Simulation summary

Q: What does WC give for Ta2RuRhCo2Al2 in P-4m2?
A: The net magnetization is 0.26 μB/atom.

Task: estimate the r2SCAN+SOC result for VZrS$_{4}$ in Pc, No. 7.
Answer: net magnetization 0.17 μB/atom

Q: What does r²SCAN give for Cr3W3B8 in P-1?
A: The net magnetization is 0.41 μB/atom.

Task: estimate the HSE06 result for the PtCo$_{2}$Ir(100) surface in P4/nmm, No. 129 (5.6 Å film) (remark: doubtful: the result may owe much to the strain of another method's geometry).
Answer: net magnetization 1.44 μB/atom

Q: What does r²SCAN give for the MnCd$_{4}$S$_{4}$Se(100) surface in I$\bar{4}$, No. 82 (9.2 Å film)?
A: The net magnetization is 0.50 μB/atom.

Q: What does N12 give for Ti2Au3 in I4/mmm?
A: The net magnetization is 0.00 μB/atom.

Task: estimate the r2SCAN+rVV10 result for the Ni$_{5}$Rh$_{4}$Cr$_{4}$(110) surface in I4/m, No. 87 (19.4 Å film).
Answer: net magnetization 0.90 μB/atom

Q: What does PBEsol give for the B2 CuGd(110) surface (7.3 Å film)?
A: The net magnetization is 3.61 μB/atom.